Calculated properties

| compound | space group | case | theory | result | measured |
|---|---|---|---|---|---|
| Hf₅Cd₃ | P4/mmm | - | PET-OMat-S (machine-learned potential) | Voigt–Reuss–Hill shear modulus 40.60 GPa; Hill-averaged Young's modulus 104.9 GPa; elastic tensor component C11 158.7 GPa; elastic tensor component C12 36.09 GPa; elastic tensor component C13 67.99 GPa; elastic tensor component C33 101.7 GPa | - |
| Ti₃IrPt₂Si₃ | P3m1 | - | MACE-MPA-0 (machine-learned potential) | Voigt–Reuss–Hill shear modulus 33.62 GPa; Hill-averaged Young's modulus 93.25 GPa; elastic tensor component C11 202.4 GPa; elastic tensor component C12 118.5 GPa; elastic tensor component C13 110.5 GPa; elastic tensor component C33 162.7 GPa | - |
| ScHfAu₄ | C2/m | - | PET-OMat-S (machine-learned potential) | Voigt–Reuss–Hill shear modulus 55.17 GPa; Hill-averaged Young's modulus 145.7 GPa; Poisson's ratio (Voigt–Reuss–Hill average) 0.320; isotropic aggregate VP 3.730 km s⁻¹; vt (polycrystal) 1.918 km s⁻¹; Debye temperature from elastic constants 241.1 K | - |
| HfZr3Si2C6 | P3m1 | - | PET-MAD-S 1.6 (machine-learned potential) | Voigt–Reuss–Hill shear modulus 65.55 GPa; Hill-averaged Young's modulus 172.7 GPa; elastic tensor component C11 249.0 GPa; elastic tensor component C12 102.8 GPa; elastic tensor component C13 104.9 GPa; elastic tensor component C33 299.6 GPa | - |
| RbAlBiH | P3m1 | - | MACE-MPA-0 (machine-learned potential) | Voigt–Reuss–Hill shear modulus 9.49 GPa; Hill-averaged Young's modulus 24.70 GPa; elastic tensor component C11 41.43 GPa; elastic tensor component C12 15.90 GPa; elastic tensor component C13 13.10 GPa; elastic tensor component C33 26.11 GPa | - |
| cadmium(II) selenide | P6₃/mmc | initialized in the C2/m phase | rev-vdW-DF2 | Voigt–Reuss–Hill shear modulus 12.56 GPa; Hill-averaged Young's modulus 34.81 GPa; elastic tensor component C11 74.66 GPa; elastic tensor component C12 59.15 GPa; elastic tensor component C13 32.22 GPa; elastic tensor component C33 67.65 GPa | CdSe (P63mc): shear modulus = 15.3 GPa, Young's modulus = 41 GPa (polycrystal, 298 K) |
| C₁₈H₁₀F₂N₂ | P2₁/c | - | rVV10 | Voigt–Reuss–Hill shear modulus 4.33 GPa; Hill-averaged Young's modulus 11.80 GPa; Poisson's ratio (Voigt–Reuss–Hill average) 0.363 | - |
| ordered In₀.₅Al₀.₅Se | Cm | - | PBEsol | Voigt–Reuss–Hill shear modulus 15.20 GPa; Hill-averaged Young's modulus 37.58 GPa; Poisson's ratio (Voigt–Reuss–Hill average) 0.236; isotropic aggregate VP 3.019 km s⁻¹; vt (polycrystal) 1.774 km s⁻¹ | - |
| Co₃Pt₂Pd₂Ni | P4̄m2 | - | MACE-MPA-0 (machine-learned potential) | Voigt–Reuss–Hill shear modulus 92.64 GPa; Hill-averaged Young's modulus 241.8 GPa; elastic tensor component C11 290.5 GPa; elastic tensor component C12 156.0 GPa; elastic tensor component C13 172.3 GPa; elastic tensor component C33 277.6 GPa | - |
| RbScHf₂O₆ | P4/mmm | - | MACE-MPA-0 (machine-learned potential) | Voigt–Reuss–Hill shear modulus 71.47 GPa; Hill-averaged Young's modulus 181.6 GPa; elastic tensor component C11 281.9 GPa; elastic tensor component C12 62.01 GPa; elastic tensor component C13 46.80 GPa; elastic tensor component C33 313.2 GPa | - |
| TaSTe | F4̄3m | at the lattice parameters of HfSTe | PET-OMat-S (machine-learned potential) | Voigt–Reuss–Hill shear modulus 9.91 GPa; Hill-averaged Young's modulus 26.29 GPa; elastic tensor component C11 40.06 GPa; elastic tensor component C12 17.90 GPa; elastic tensor component C44 9.20 GPa; Poisson's ratio (Voigt–Reuss–Hill average) 0.327 | - |
| ZnAlNSe | R3m | - | PBEsol | Voigt–Reuss–Hill shear modulus 49.50 GPa; Hill-averaged Young's modulus 129.1 GPa; elastic tensor component C11 189.7 GPa; elastic tensor component C12 65.88 GPa; elastic tensor component C13 61.68 GPa; elastic tensor component C33 233.5 GPa | - |
| CdZn4Se3Te2 | Cm | - | MACE-MPA-0 (machine-learned potential) | Voigt–Reuss–Hill shear modulus 19.97 GPa; Hill-averaged Young's modulus 52.45 GPa; Poisson's ratio (Voigt–Reuss–Hill average) 0.313; isotropic aggregate VP 3.730 km s⁻¹; vt (polycrystal) 1.945 km s⁻¹; Debye temperature from elastic constants 215.3 K | - |
| CrFe₅Si₂ | I4/mmm | - | PET-OMat-S (machine-learned potential) | Voigt–Reuss–Hill shear modulus 102.0 GPa; Hill-averaged Young's modulus 257.1 GPa; elastic tensor component C11 347.7 GPa; elastic tensor component C12 59.93 GPa; elastic tensor component C13 154.9 GPa; elastic tensor component C33 196.3 GPa | - |
| ErAlB₂O₆ | R3̄ | - | SevenNet-0 (machine-learned potential) | Voigt–Reuss–Hill shear modulus 79.02 GPa; Hill-averaged Young's modulus 203.8 GPa; elastic tensor component C11 339.8 GPa; elastic tensor component C12 118.8 GPa; elastic tensor component C13 94.40 GPa; elastic tensor component C33 206.9 GPa | - |
| YGaCl₆ | Fm3̄m | - | SevenNet-0 (machine-learned potential) | Voigt–Reuss–Hill shear modulus 17.65 GPa; Hill-averaged Young's modulus 45.43 GPa; elastic tensor component C11 79.20 GPa; elastic tensor component C12 13.78 GPa; elastic tensor component C44 11.37 GPa; Poisson's ratio (Voigt–Reuss–Hill average) 0.287 | - |
| Mn₅Te₄ | I4/m | - | MACE-MPA-0 (machine-learned potential) | Voigt–Reuss–Hill shear modulus 22.11 GPa; Hill-averaged Young's modulus 53.48 GPa; elastic tensor component C11 45.94 GPa; elastic tensor component C12 30.21 GPa; elastic tensor component C13 12.28 GPa; elastic tensor component C33 75.31 GPa | - |
| K₂HgCl₄ | C2/m | - | r²SCAN | Voigt–Reuss–Hill shear modulus 8.55 GPa; Hill-averaged Young's modulus 22.36 GPa; Poisson's ratio (Voigt–Reuss–Hill average) 0.308; isotropic aggregate VP 3.000 km s⁻¹; vt (polycrystal) 1.580 km s⁻¹ | - |
| KSbSe2 | P4/mbm | - | SevenNet-0 (machine-learned potential) | Voigt–Reuss–Hill shear modulus 4.73 GPa; Hill-averaged Young's modulus 12.87 GPa; elastic tensor component C11 23.76 GPa; elastic tensor component C12 8.47 GPa; elastic tensor component C13 5.91 GPa; elastic tensor component C33 57.54 GPa | - |
| Hg3BeSTe3 | R3m | - | PBEsol | Voigt–Reuss–Hill shear modulus 15.76 GPa; Hill-averaged Young's modulus 42.61 GPa; elastic tensor component C11 68.68 GPa; elastic tensor component C12 34.78 GPa; elastic tensor component C13 34.46 GPa; elastic tensor component C33 90.35 GPa | - |
| NbCu3Al | Cmcm | - | MACE-MPA-0 (machine-learned potential) | Voigt–Reuss–Hill shear modulus 40.60 GPa; Hill-averaged Young's modulus 111.0 GPa; Poisson's ratio (Voigt–Reuss–Hill average) 0.367; isotropic aggregate VP 5.095 km s⁻¹; vt (polycrystal) 2.338 km s⁻¹; Debye temperature from elastic constants 326.3 K | - |
| ordered LaP₀.₈Sb₀.₂ | C2/m | - | PET-OMat-S (machine-learned potential) | Voigt–Reuss–Hill shear modulus 36.51 GPa; Hill-averaged Young's modulus 92.26 GPa; Poisson's ratio (Voigt–Reuss–Hill average) 0.264; isotropic aggregate VP 4.601 km s⁻¹; vt (polycrystal) 2.607 km s⁻¹; Debye temperature from elastic constants 280.7 K | - |
| V₂Co₃ | Cmcm | - | PET-OMat-S (machine-learned potential) | Voigt–Reuss–Hill shear modulus 56.28 GPa; Hill-averaged Young's modulus 154.0 GPa; Poisson's ratio (Voigt–Reuss–Hill average) 0.368; isotropic aggregate VP 5.806 km s⁻¹; vt (polycrystal) 2.650 km s⁻¹; Debye temperature from elastic constants 393.4 K | - |
| LiMnIrO₆ | P3̄1c | - | PET-OMat-S (machine-learned potential) | Voigt–Reuss–Hill shear modulus 30.71 GPa; Hill-averaged Young's modulus 78.15 GPa; highest zone-center phonon frequency of the computed cell 657.7 1/cm; relative energy vs. P312 ordering 0.033 meV/atom; Poisson's ratio (Voigt–Reuss–Hill average) 0.272; isotropic aggregate VP 4.128 km s⁻¹ | - |